Cl solute at a Σ27 [1$\bar{1}$0](115) symmetric tilt GB in FCC Cu, Cu-site substitution at the site of greatest compression, GB area per solute 1.00 nm²
functional: r²SCAN
remark: this method missed its lab check
segregation energy from substitutional solution in bulk copper (negative when the solute is bound): 0.13 eV